Computed values

According to r2SCAN+rVV10, a Fm-3m Rb2Te(111)/R-3m B6O(10-11) junction has a work of interfacial separation of 0.877 J m⁻², a shortest nearest-neighbor distance across the interface of 2.30 Å and an interface dipole Δ of -3.05 eV.